cubic O6 Ra2 Sc1 W1 (Fm-3m), neutral radium-site vacancy, 40-atom supercell, elemental reference states
functional: optPBE-vdW
remark: doubtful: it includes the strain energy of another functional's geometry
E_form: 2.9 eV

cubic Al4 Cu9 (P-43m), neutral copper-site vacancy (site 4 of 6), aluminum-rich, 52 atoms/cell
functional: optB86b-vdW
remark: doubtful: it includes the strain energy of another functional's geometry
E_form: 0.4 eV

hexagonal Ca1 Co6 Sb4 (P-6m2), neutral cobalt-site vacancy (10-fold site), 33-atom supercell, elemental reference states
functional: SevenNet-0 (machine-learned potential)
E_form: 0.0 eV

tetragonal Mo1 Ni2 Ti3 (P4/mmm)
functional: r2SCAN
mean atomic volume: 14 Å3/atom

Al2O3 (P21/c), (010) surface, 6.0 Å film
functional: rSCAN
remark: doubtful: it includes the strain energy of another functional's geometry
E_surf: 1.2 J/m2
expt.: Al2O3 (phase not stated): mean surface energy 0.905 J/m² (polycrystal)

PtCu2Al (I-4m2)
functional: r2SCAN
mean atomic volume: 13 Å3/atom

tetragonal Mn3 Pd4 Zn1 (I4/mmm), indium-on-zinc substitution, 1 in every 4 substituted
functional: PBEsol
density of states within about 0.4 eV of the Fermi energy: 0.387 states/eV per atom
spin polarization near E_F: 4.05 %
net spin magnetization integrated over the cell: 0.467 Bohr magnetons
maximum atom-resolved spin moment: 3.905 Bohr magnetons

CaFeNiSi2 (I-4m2), (100) surface, 5.8 Å film
functional: PBEsol+SOC
remark: doubtful: it includes the strain energy of another functional's geometry
E_surf: 1.9 J/m2

orthorhombic Ge1 Ir1(100) slab (Pnma), d_slab = 11.1 Å
functional: r2SCAN
work function: 4.9 eV

monoclinic Co1 O2 Se2 Sr2 Zn1 (Cm), fluorine-on-oxygen substitution (next to 1 Zn), 1 in every 8 substituted
functional: r2SCANh
calculated largest spacing between adjacent energy levels near the Fermi level: 1.655 eV
calculated occupied-unoccupied gap: 0.000 eV

monoclinic Mg3 O4 V1 (P2/c), neutral lithium interstitial defect, calculated in a cell of 32 atoms
functional: rSCAN
remark: doubtful
net spin magnetization integrated over the cell: 0.108 Bohr magnetons
maximum atom-resolved spin moment: 2.692 Bohr magnetons

monoclinic Ag8 Pd3 (C2/m)
functional: EAM (force field)
mean atomic volume: 16 Å3/atom

monoclinic NbTe2 (C2/m)
functional: HSE06
density of states within about 0.4 eV of the Fermi energy: 0.341 states/eV per atom

Cd2HgO3 (Cc)
functional: rev-vdW-DF2
remark: doubtful
orientationally averaged effective hole mass (harmonic average): 1.285 mₑ

Y2PtAg (P4/mmm), (110) surface, 5.0 Å film
functional: r2SCAN
E_surf: 1.0 J/m2

RhSn2 (I4/mcm), Sc substituting for Sn, 1 in 16
functional: r2SCAN
energy of substitution: -1.6 eV

Zr5In (Cmmm), (100) surface, 8.8 Å film
functional: HSE06
calculated electronic band gap: 0.0 eV

orthorhombic Ba2 La1 O8 Ru1 Sr1 Zn1 (Amm2)
functional: PBEsol
ΔE_f: -2.3 eV per atom

orthorhombic Ga1 Nb1 O4(110) slab (Pnc2), d_slab = 8.5 Å
functional: HSE06
calculated electronic band gap: 4.7 eV

cubic Br6 Rb2 Re1(111) slab (Fm-3m), d_slab = 12.1 Å
functional: LDA
remark: not the ground state
magnetization M: 0.3 Bohr magnetons per atom

Y2IrNi3Ga4 (C222), Pt substituting for Ni (4-fold site), 1 in 9
functional: HSE06
energy of substitution: -1.3 eV

tetragonal Ag1 Au2 Mg2(100) slab (P4/mbm), d_slab = 11.2 Å
functional: PBEsol
E_surf: 1.2 J/m2

monoclinic Ge1 La4 P1 Te2 (P2/m), neutral tellurium on the germanium site, calculated in a cell of 32 atoms
functional: HISS
density of states within about 0.4 eV of the Fermi energy: 0.309 states/eV per atom

1T-VSe2 (P-3m1), tin-on-selenium substitution, 1 in every 18 substituted
functional: BEEF-vdW
density of states within about 0.4 eV of the Fermi energy: 0.678 states/eV per atom
spin polarization near E_F: 8.74 %
net spin magnetization integrated over the cell: 5.069 Bohr magnetons
maximum atom-resolved spin moment: 1.275 Bohr magnetons

L12 MnNi3 (Pm-3m)
functional: r2SCAN
magnetization M: 1.4 Bohr magnetons per atom
expt.: saturation moment per atom 1.02 μB (Cu3Au type (L1_2))

monoclinic ordered CaBr1.5Cl0.5 (Pm), silver-on-calcium substitution (next to 5 Br and 1 Cl), 1 in every 8 substituted
functional: r2SCAN
a: 6.477 Å
cell parameter along the b axis: 4.211 Å
c: 6.872 Å
average of the 6 shortest interatomic distances from the doping site: 2.748 Å
relative change in volume per atom: -1.883 %

CaAgF4 (I4/mcm)
functional: r2SCAN
density of states within about 0.4 eV of the Fermi energy: 0.443 states/eV per atom

orthorhombic Br2 Cl3 Cs2 Hf1 I1 (Fmm2)
functional: HSE06
remark: doubtful
electron band mass: 1.58 mₑ

trigonal Mo1 Se2 Ta1 Te2 (P3m1), bromine-on-tellurium substitution (site 1 of 4), 1 in every 12 substituted
functional: r2SCAN+rVV10
density of states within about 0.4 eV of the Fermi energy: 0.462 states/eV per atom
spin polarization near E_F: -7.78 %

Sc5As4Se (I4/m)
functional: HSE06
density of states within about 0.2 eV of the Fermi energy: 0.181 states/eV per atom

hcp Y
functional: r2SCAN+rVV10+SOC
density of states within about 0.4 eV of the Fermi energy: 1.605 states/eV per atom

triclinic Ag2 Au10 La1 (P-1), neutral hydrogen interstitial defect, calculated in a cell of 26 atoms
functional: r2SCAN
largest displacement of a host atom: 0.158 Å